Computed values

Ra2LaCu2CoO7 (space group Pmmm)
functional: r2SCAN+U
energy of formation: -2.07 eV/atom

cubic Sc₃Ni₆Ga₂ (space group Im3̄m)
functional: DFT-r2SCAN
energy of formation: -0.57 eV/atom